compound & case & theory & remark & result \\
\hline
thermal ALD of Mo on Mo(110) from Mo((CH3)3CN)2Cl2, then SiH(CH3)3 & doses: 10 Pa for 2 s then 100 Pa for 10 s, with 5 s purges & a mean-field microkinetic model on r2SCAN+rVV10//rev-vdW-DF2 (worse than guessing on published processes) & this model missed its lab check; the model has no sink for the precursor's carbon, so any that stays limits growth; saturation is unsure, as dense layers rebuild the surface; no growth of Mo, with solid C favoured; that may be false, as this functional puts deposition too far uphill; not yet steady & net GPC (Mo, 100 °C) 0.00 atoms/nm² \\
thermal ALD, film: Mo₃Si, starting surface: Mo₃Si(110), Si-terminated, pulse sequence: Mo(CO)₆, SiH₃N(CH₃)₂ & doses: 10 Pa for 2 s then 100 Pa for 10 s, with 5 s purges & a mean-field microkinetic model on RPBE//rev-vdW-DF2 (worse than guessing on published processes) & this model missed its lab check; growth from the precursor alone may be false; the model has no sink for the precursor's carbon, so any that stays limits growth; saturation is unsure, as dense layers rebuild the surface; no growth of Mo3Si; that may be false, as this functional puts deposition too far uphill & net GPC (Mo, 400 °C) 0.00 atoms/nm²; net GPC (Si, 400 °C) 0.00 atoms/nm² \\
thermally activated (plasma-free) ALD of MoSi$_2$ on tetragonal MoSi$_2$(112) with Si termination, half-cycles in the order MoF$_6$, SiH$_4$ & doses: 10 Pa for 2 s then 100 Pa for 10 s, with 5 s purges & a mean-field microkinetic model on RPBE//rev-vdW-DF2 (worse than guessing on published processes) & this model missed its lab check; some by-products' volatility is assumed; saturation is unsure, as dense layers rebuild the surface; no growth of MoSi2; that may be false, as this functional puts deposition too far uphill & net GPC (Mo, 400 °C) -0.097 atoms/nm²; net GPC (Si, 400 °C) -0.20 atoms/nm² \\